DFT results

AgIn$_{23}$Sb$_{8}$S$_{48}$ (101) surface (space group Pm) / r2SCAN (remark: may be polar) / specific surface energy 0.21 J/m^2
In4SbAs3 (space group Pmn21), (230) surface / r2SCAN / specific surface energy 0.46 J/m^2
Li$_{2}$RuAl (110) surface (space group F$\bar{4}$3m) / r2SCAN / specific surface energy 1.31 J/m^2
Er$_{4}$Mg$_{7}$Ge$_{6}$ (31$\bar{4}$) surface (space group C2/m) / r2SCAN / specific surface energy 0.90 J/m^2
TiV$_{2}$O$_{7}$ (021) surface (space group C2) / r2SCAN (remark: perhaps lowered by a distortion) / specific surface energy 0.73 J/m^2
Pd$_{2}$IrTe$_{3}$ (103) surface (space group Pnma) / r2SCAN / specific surface energy 0.43 J/m^2
Li$_{2}$Ca$_{4}$SiTe$_{3}$ (001) surface (space group Pmmn) / r2SCAN / specific surface energy 0.55 J/m^2
Zn2PtO4 (space group Cmm2), (001) surface / r2SCAN (remark: may be polar) / specific surface energy 1.36 J/m^2